Zn₂SnO₄ (P₄₁₂₂) with W replacing 25% of the Sn atoms, i.e. 3.1×10²¹ W atoms per cm³, neutral dopants on a regular lattice, r2SCAN cell of the dopant-free crystal, SOC off
functional: r2SCAN meta-GGA
remark: not checked against measurements; dopant states pin the Fermi level, so the carrier count is an estimate
Fermi level above the conduction band edge (undoped host with as many electrons in rigid bands): 0.474 eV
density of states at the Fermi level (undoped host with as many electrons in rigid bands): 7.8e+20 per eV per cm³

GaSb (space group F-43m) doped with 2.7×10²⁰ cm⁻³ Si occupying 1.56% of the Ga sublattice, regular array of uncharged dopant atoms, r2SCAN+rVV10-optimized cell of the undoped host, spin-orbit effects omitted
functional: LAK on r2SCAN geometries
remark: not checked against measurements; the sampled k-points may miss some valleys
Fermi level above the conduction band edge (undoped host with as many electrons in jellium): 0.348 eV